Ti2Ga2Al (P4/m) by DFT-r2SCAN → unscreened free-carrier plasma energy ħω_p 3.58 eV, minimum unscreened plasma energy over polarizations 3.00 eV, position of the lowest plasmon resonance 16.40 eV, solar energy absorption of an opaque layer 46 %, fraction of daylight transmitted by a 10-nm-thick film 24 %, width of the energy range where the principal components of Re ε differ in sign 0.00 eV
CaMg2Pt2 (I4/mmm) by DFT-r2SCAN → unscreened free-carrier plasma energy ħω_p 5.45 eV, minimum unscreened plasma energy over polarizations 4.43 eV, position of the lowest plasmon resonance 7.60 eV, solar energy absorption of an opaque layer 41 %, fraction of daylight transmitted by a 10-nm-thick film 28 %, width of the energy range where the principal components of Re ε differ in sign 0.00 eV